First-principles data

A substitutional cadmium impurity at the aluminum site (CdAl) in AlGaCu2O4 in C2/m (1-in-4 doping, with +2.4% equibiaxial strain parallel to (10-10)) was studied in r2SCAN, where its net spin moment of the cell equals 1 μB and its largest spin moment on one atom equals 0.106 μB.

Br substituting for S in In4TeSe2S in P3m1 (1 in 4) was studied in r2SCAN (remark: doubtful), where its net spin moment of the cell equals 0.107 μB and its largest spin moment on one atom equals 0.007 μB.

A substitutional phosphorus impurity at the sulfur site (PS) (next to 1 Hf and 2 Sn) in SnHfS4 in Imma (substituted fraction x = 1/16) was studied in PBE, where its net spin moment of the cell equals 1 μB and its largest spin moment on one atom equals 0.308 μB.

Within PBE, a substitutional carbon impurity at the nitrogen site (CN) (site 2 of 6) in AlSc2Y3N6 in P3m1 (5.56% C doping) (remark: doubtful: the moment doesn't fit the electron count, so bands are partly filled on this k-mesh) is found to have a net spin moment of the cell of 0.803 μB and a largest spin moment on one atom of 0.216 μB.

A substitutional nitrogen impurity at the oxygen site (NO) (site 5 of 7) in SnP2O7 in P-1 (substituted fraction x = 1/28) was studied in PBE, where its net spin moment of the cell equals 1 μB and its largest spin moment on one atom equals 0.493 μB.

Within PBE, a neutral hydrogen interstitial defect (H_i) in CaS in I4/mmm (32-atom simulation cell, -1.5% equibiaxial strain parallel to (001)) is found to have a net spin moment of the cell of 1 μB and a largest spin moment on one atom of 0.207 μB.

Within PBEsol, a substitutional carbon impurity at the nitrogen site (CN) (site 4 of 4) in ZnMgSi2N4 in Pc (substituted fraction x = 1/16) is found to have a net spin moment of the cell of 1 μB and a largest spin moment on one atom of 0.328 μB.

A neutral zinc-on-germanium antisite (ZnGe) (site 2 of 2) in ZnMgGe4O10 in Amm2 (calculated in a cell of 48 atoms) was studied in PBE, where its net spin moment of the cell equals 2 μB and its largest spin moment on one atom equals 0.310 μB.